Simulation summary

crystal	system	functional	remark	result
amorphous ternary oxide containing indium and zinc in a mole ratio of 1 to 5	Zn atom (bonded to 4 O; to 5 O without the defect; 2.55 Å from the defect) at interstitial H (charge -1; as a hydroxyl; nearest metals Zn at 2.5 Å, Zn at 2.5 Å, Zn at 2.6 Å, Zn at 2.7 Å and In at 2.9 Å)	LAK on r2SCAN geometries	such values missed their lab check; a learned potential made the glass; it may ionize in a larger cell; metals trap two of the electrons, and in HSE06 such forms are almost never as stable as charge +1; includes a lasting rearrangement of the glass	⁶⁷Zn C_Q 34.6 MHz
amorphous phase of In-Ga-Zn-O with 2:1:3 cation stoichiometry	Zn atom (neighbours O at 1.98, 2.00, 2.17 and 2.18 Å; H at 1.67 Å; nearest metal Zn at 2.64 Å; 1.67 Å from the defect) at an O vacancy with one H 2.6 Å away (charge -1; as H on metal; the missing O was bonded to 3 In and 1 Zn; the metals nearest to the vacant site are In at 1.8 Å, Zn at 2.3 Å, In at 2.3 Å, In at 2.6 Å and Zn at 2.8 Å)	HSE06 on r2SCAN geometries	such values missed their lab check; a learned potential made the glass; it may ionize in a larger cell; metals trap two of the electrons, and in HSE06 such forms are almost never as stable as charge +1	⁶⁷Zn C_Q 12.3 MHz; electric field gradient asymmetry parameter 0.25
amorphous In-Zn oxide (In:Zn = 1:2)	Zn atom (bonded to 3 O; to 4 O without the defect; 1.84 Å from the defect) at an O vacancy with one H 2.5 Å away (charge -1; as H on metal; the missing O was bonded to 1 In and 3 Zn; the metals nearest to the vacant site are In at 1.6 Å, Zn at 1.8 Å, Zn at 1.8 Å, Zn at 2.1 Å and In at 3.4 Å)	LAK on r2SCAN geometries	such values missed their lab check; a learned potential made the glass; it may ionize in a larger cell; metals trap two of the electrons, and in HSE06 such forms are almost never as stable as charge +1	⁶⁷Zn C_Q -13.2 MHz
amorphous ternary oxide containing gallium and zinc in a mole ratio of 1 to 5	Zn atom (bonded to 4 O; to 5 O without the defect; 3.17 Å from the defect) at an O vacancy holding two H (charge +2; as one H on metal and a hydroxyl; the missing O was bonded to 1 Ga and 3 Zn; nearest metals Ga at 1.7 Å, Zn at 2.1 Å, Zn at 2.1 Å, Zn at 2.3 Å and Zn at 3.4 Å)	r²SCAN	such values missed their lab check; a learned potential made the glass	⁶⁷Zn C_Q -16.2 MHz; electric field gradient asymmetry parameter 0.36
amorphous Ga-Zn oxide (Ga:Zn = 1:1)	Zn atom (bonded to 4 O; 2.46 Å from the defect) at interstitial H (charge +1; as a hydroxyl; nearest metals Ga at 2.4 Å, Ga at 2.4 Å, Zn at 2.5 Å, Zn at 2.6 Å and Zn at 2.9 Å)	HSE06 on r2SCAN geometries	such values missed their lab check; a learned potential made the glass	⁶⁷Zn C_Q -25.9 MHz
amorphous Ga-Zn oxide (Ga:Zn = 1:2)	Zn atom (bonded to 2 O; to 3 O without the defect; 1.44 Å from the defect) at an O vacancy (charge 0; the missing O was bonded to 4 Zn; nearest metals Zn at 1.4 Å, Zn at 1.4 Å, Zn at 1.7 Å, Zn at 3.1 Å and Zn at 3.4 Å)	r²SCAN	such values missed their lab check; a learned potential made the glass	⁶⁷Zn C_Q 40.0 MHz; electric field gradient asymmetry parameter 0.46